A Zn atom (bonded to 4 O; 3.72 Å from the defect) at an O vacancy (charge 0; the missing O was bonded to 1 Ga and 2 Zn; nearest metals Ga at 1.6 Å, Zn at 1.7 Å, Zn at 2.1 Å, Zn at 2.9 Å and Ga at 3.0 Å) in amorphous InGaZnO4 of low density (5.24 g/cm³) was studied in r2SCAN (remark: not checked against measurements; a learned potential made the glass; includes a lasting rearrangement of the glass; with the core hole its sign may differ), where its initial-state chemical shift of the Zn 1s binding energy from its mean in the defect-free film equals 0.26 eV and its Zn 1s BE shift (initial state only, same atom, defective minus pristine) equals 0.13 eV.